compound	space group	case	theory	remark	result
orthorhombic AgCNS	-	-1% isotropic strain within the (001) plane	r2SCAN	-	strain energy per atom 0.408 meV atom⁻¹; mean in-plane normal stress in the tension-positive convention -0.309 GPa
tetragonal RhIr5	No. 123	-	SevenNet-l3i5 (machine-learned potential)	-	atomic volume 15 Å3/atom
tetragonal AlGaNa2O4	No. 82	-	r2SCAN	-	atomic volume 12 Å3/atom
trigonal HfAgKF6	No. 149	-	LDA	without LO-TO splitting	highest Γ-point phonon frequency 599 cm^-1
triclinic RuLaBa2O6	No. 2	pressurized to 8 GPa	MS-B86bl	not the ground state	computed bandgap energy 0.6 eV
VP4	C2/c	-2.4% biaxial strain in the (100) plane, other dimensions held	PBEsol	-	lowest zone-center optical phonon frequency (negative if imaginary) 151.1 cm^-1
KCdSbCl6	P312	-1% biaxial strain in the (0001) plane	r2SCAN	-	strain energy per atom 0.643 meV atom⁻¹; mean in-plane normal stress in the tension-positive convention -0.333 GPa
C54 Al2Ru	-	+1.5% uniaxial deformation along [010]	MACE-MPA-0 (machine-learned potential)	-	lowest zone-center optical phonon frequency (negative if imaginary) 126.0 cm^-1